Crystal & Symmetry & System & Theory & Remark & Result \\
\hline
copper mercury iodide & P-42m, No. 111 & Br_I, 1 in 16 & PET-MAD-S 1.6 (machine-learned potential) & - & substitution energy E_sub -0.21 eV \\
kotulskite (palladium monotelluride) & P63/mmc, No. 194 & Br_Te, 1 in 16 & SCAN+rVV10 & doubtful: it includes the strain energy of another functional's geometry & substitution energy E_sub 0.22 eV \\
TiGeN2O & Cc, No. 9 & Al_Ge, 1 in 6 & MACE-MPA-0 (machine-learned potential) & - & substitution energy E_sub -2.52 eV \\
PdNiGe & P4/nmm & Ga substituting for Ni, 12.5% Ga & LDA & - & near-Fermi-level density of states (DOS, window half-width ≈ 0.4 eV) 0.426 states/eV per atom \\
URuGa & P-62m, No. 189 & (10-10) facet, 17.4 Å film & LDA & - & near-Fermi-level density of states (DOS, window half-width ≈ 0.2 eV) 1.900 states/eV per atom; spin polarization near the Fermi level 49.41 %; maximum site-projected spin moment 1.311 μ_B \\
Bi2S2Te & R-3m & - & PBEsol+D3(BJ) & doubtful: it includes the strain energy of another functional's geometry & ΔEf -0.35 eV per atom \\
Hf4O & Fdd2, No. 43 & (010) facet, 13.9 Å film & r2SCAN & - & near-Fermi-level density of states (DOS, window half-width ≈ 0.2 eV) 0.758 states/eV per atom \\
Hf2ZrCo & Cmc21 & - & r2SCAN+rVV10 & - & ΔEf -0.15 eV per atom \\